First-principles data

| formula | space group | case | method | remark | result |
|---|---|---|---|---|---|
| amorphous 1:2:1 indium-gallium-zinc oxide | - | In atom (bonded to 5 O; 2.90 Å from the defect) at an O vacancy holding one H (charge -1; as H on metal; the missing O was bonded to 1 In and 2 Ga; nearest metals Ga at 1.9 Å, In at 2.5 Å, Ga at 2.7 Å, In at 3.0 Å and In at 3.6 Å) | LAK on r2SCAN geometries | such values missed their lab check, which had only other elements; a learned potential made the glass; metals trap two of the electrons, and in HSE06 such forms are almost never as stable as charge +1; includes a lasting rearrangement of the glass; the sign means little, as η is near 1 | ¹¹⁵In quadrupolar coupling constant C_Q -149 MHz |
| amorphous HfO2 with 6.7 OH per nm² | - | reaction O-H* + Ru(EtCp)2 → O-Ru(EtCp)* + EtCpH (Ru(EtCp)2 = bis(ethylcyclopentadienyl)ruthenium) at a full inhibitor layer of acetic acid (bound by AcOH + OH* → C2H3O2* + H2O; 6.7 per nm²), less one molecule per cell,, 1.19 nm² cell, gas at 10 Pa | transition-state theory on rev-vdW-DF2//r2SCAN+rVV10 | not checked against measurements; a surface atom is drawn up, over an unknown barrier; one patch of a glass that a learned potential made; other bonds change too; with estimated vibrations | E<sub>a</sub> for desorption of the gaseous product (Arrhenius, 250 °C) 1.00 eV; log10(k<sub>des</sub>/s⁻¹) of the gaseous product at 250 °C 9.1 |
| a-Al<sub>2</sub>O<sub>3</sub> with an OH site density of 7.2 sites/nm² | - | bis(ethylcyclopentadienyl)ruthenium adsorbed on a full inhibitor layer of ethanol (bound by EtOH + OH* → C2H5O* + H2O; 5.4 per nm²), 1.11 nm² surface unit cell | transition-state theory on optB88-vdW//r2SCAN+rVV10 | not checked against measurements; one patch of a glass that a learned potential made; the slab has a lower form; with estimated vibrations | Arrhenius activation energy of molecular desorption at 250 °C 0.89 eV; log10 of the rate coefficient for molecular desorption in s⁻¹ at 150 °C 7.7; log10 of the rate coefficient for molecular desorption in s⁻¹ at 250 °C 9.7; log10 of the rate coefficient for molecular desorption in s⁻¹ at 350 °C 11.1 |
| S adatom on free-standing monolayer GeS (puckered) | - | - | r2SCAN+rVV10 | an unsure charge correction; such values missed their lab check | transition level ε(+1/+2) measured from the VBM -0.69 eV; transition level ε(+1/+2) measured down from the CBM 2.67 eV; vacuum-aligned ε(+2/+1) -6.02 eV |
| β-Si3N4(0001) with 6.0 F and 6.0 NH per nm² | - | recoil ejection of SiF from the surface, one run with SiF recoiling as a unit at an initial 21.86 eV along the outward normal, bound to the surface by 3 Si–N bonds, its Si starting 1.28 Å below the uppermost atom, 1.50 nm² supercell at 0 K | r2SCAN molecular dynamics | - | restoring force on SiF at 76.17 fs 3.35 eV/Å; restoring force on SiF at 119.61 fs 1.25 eV/Å |
| Si | No. 227 | periodically ordered alloy containing 1 Sn_Si per 32 Si lattice sites, I-43m Si<sub>31</sub>Sn cell, zero net charge, [111] tensile loading, transverse and shear stresses relaxed | RPBE | not checked against measurements; earlier instabilities weren't tested | theoretical tensile strength, taken at the first true-stress peak 17.5 GPa; ε<sub>eng</sub> at peak tensile stress 17.5 %; Δσ<sub>ideal</sub>/σ<sub>ideal</sub>(pure host) -4.8 % |
| a 4-atom Au cluster on Rh(111) | - | lowest form found, unreacted with the surface | RPBE | the same calculation in r2SCAN+rVV10 missed its lab check; a larger cell may hold a lower, longer shape | energy per atom to break the cluster up completely into isolated adatoms on the surface 0.07 eV; E_(N−1) + E<sub>1</sub> − E<sub>N</sub> (adsorbed clusters and isolated adatom) 0.02 eV; energy per atom relative to the bulk metal -0.06 eV; mean adsorption energy per atom relative to free atoms (positive = exothermic) 2.52 eV; fragmentation energy, N → 2 + 2 atoms, both fragments adsorbed 0.15 eV |
| gaseous tBu-amd | - | name: the neutral radical of the N,N'-di-tert-butylacetamidinato ligand | B2GP-PLYP-D3(BJ)//ωB97X-D3(BJ) | not checked against measurements | vertical ionisation energy (VIE) 8.61 eV; first adiabatic ionization energy (cation relaxes to a rearranged structure) 5.01 eV; vertical electron affinity 1.92 eV; VDE (anion) 2.20 eV |